Calculated properties

compound	system	functional	remark	ω_harm (lowest mode of the band) [1/cm]	position of the band's highest-lying mode in the harmonic approximation [1/cm]
α-quartz SiO2(0001) with 9.7 geminal silanols per nm²	band of the O-H stretch of hydrogen-bonded OH bonded to Si (the lower in wavenumber of 2 such; 4 modes per cell) at the reacting site before the step O-H* + HfCl4 → O-HfCl3* + HCl, 1.4 nm² cell	r2SCAN+rVV10	such values missed their lab check in r2SCAN+rVV10	3418	3445